Formula; Space group; Theory; Calculated E_g [eV]
MoTe3O12; P-1; DD-RSH-CAM with spin-orbit coupling; 3.9